Computed values

r2SCAN+D3(BJ)-ATM run on monoclinic Ba2CaTaO6 (C2/m) finished: ΔH_f = -3.10 eV atom⁻¹
AM05 run on BaCa (P4/mmm) finished: volume per atom = 51.2 Å³/atom